Simulation summary

[r2SCAN+D3(BJ)] InBiSe (P2_1/m, monoclinic): electron effective mass m* = 0.14 m_0
[r2SCAN+D3(BJ)-ATM] CsGaGeSeS3 (P1): electron effective mass m* = 0.40 m_0
[DFT-PBEsol] HfSnGe2O8 (I-4): electron effective mass m* = 0.28 m_0
[DFT (LDA)] RbKSe (F-43m, cubic): electron effective mass m* = 0.30 m_0
[HLE17] Sc2In2AlN5 (R-3m): electron effective mass m* = 0.57 m_0
[PBEsol+D3] SrB2C2 (I4/mcm, tetragonal) (remark: doubtful: the gap is so narrow that the bands may be inverted): electron effective mass m* = 0.78 m_0
[DFT-PBEsol] Mg4Al3GaAs4O4 (P1, triclinic): electron effective mass m* = 0.18 m_0
[r2SCAN+D4] CuAg2C3N3Se3 (Cm, monoclinic): electron effective mass m* = 0.47 m_0
[WC] Cs2SeN2 (R-3m, rhombohedral): electron effective mass m* = 0.99 m_0
[AM05+U] Mg2CdZn2Te5 (I-4m2, tetragonal): electron effective mass m* = 0.13 m_0
[DFT-PBEsol] Hf2Pt2TlSb (I-42d, tetragonal) (remark: doubtful): electron effective mass m* = 0.70 m_0
[r2SCAN+D4] Sr2SeI2 (P-3m1, trigonal): electron effective mass m* = 0.57 m_0
[TASK] GeHfO3 (R3m, rhombohedral): electron effective mass m* = 0.78 m_0
[DFT-PBEsol] YBiCu2O4 (P-6m2, hexagonal), SL with (m, n) = (2, 2): electron effective mass m* = 0.56 m_0
[DFT (r2SCAN)] Sr2ZnO2Cl2 (C2/m, monoclinic): electron effective mass m* = 0.44 m_0
[TASK] MgSc2O4 (Cmcm, orthorhombic): electron effective mass m* = 1.16 m_0
[DFT (LDA)] GaAl2PAs2 (I-4m2, tetragonal) (remark: doubtful): electron effective mass m* = 0.34 m_0
[rVV10] WSeCl4 (P-1, triclinic) (remark: doubtful): electron effective mass m* = 2.67 m_0
[DFT-PBEsol] LaYO2H2 (P-4m2, tetragonal), SL with (m, n) = (1, 1): electron effective mass m* = 0.60 m_0
[HLE16] Sb2OSe2 (C2/m, monoclinic): electron effective mass m* = 0.52 m_0
[optPBE-vdW] HgB2C8N8 (P-3m1): electron effective mass m* = 1.50 m_0
[DFT (r2SCAN)] LaScSe2O2 (Aea2, orthorhombic): electron effective mass m* = 0.45 m_0
[DFT-PBEsol] Sc2InGa3N6 (P-3m1, trigonal): electron effective mass m* = 0.35 m_0
[DFT (r2SCAN)] Sr2SH2 (P-3m1, trigonal): electron effective mass m* = 0.61 m_0